DFT results

cubic perovskite SrFeO3 [Pm-3m], V substituting for Fe, 1 in 7
functional: r2SCAN
N(E) within ~0.4 eV of E_F: 0.164 states/eV per atom
near-E_F spin polarization: 3.44 %
net μ_spin per cell: 24.09 μ_B
maximum spin magnetic moment on a single atom: 3.374 μ_B